Calculated properties

Task: estimate the r²SCAN result for RbBa2Os3O12 (R-3m, No. 166).
Answer: μ_0M_s 0.045 T and spin polarization of the density of states at the Fermi level -96 %

Task: estimate the r2SCAN+U result for Sr3CaCuCo3O12 (Pm).
Answer: μ_0M_s 0.41 T and spin polarization of the density of states at the Fermi level -8 %

Task: estimate the r²SCAN result for FeCoP (Pnma, No. 62).
Answer: μ_0M_s 0.78 T and spin polarization of the density of states at the Fermi level -42 %

Task: estimate the r²SCAN result for Sc8Ti (I4/mmm, No. 139).
Answer: μ_0M_s 0.076 T and spin polarization of the density of states at the Fermi level 26 %

Task: estimate the r²SCAN result for CaLa2Pd (Pnma, No. 62).
Answer: μ_0M_s 0.044 T and spin polarization of the density of states at the Fermi level -3 %

Task: estimate the r²SCAN result for SrFe4Al8 (I4/mmm).
Answer: μ_0M_s 0.48 T and spin polarization of the density of states at the Fermi level -45 %

Q: What does r2SCAN+U give for KFeAsF6 (C2, No. 5)?
A: The μ_0M_s is 0.31 T.

Task: estimate the r2SCAN+U result for Ni2Mn3Sb(PO4)6 (P1, No. 1).
Answer: μ_0M_s 0.11 T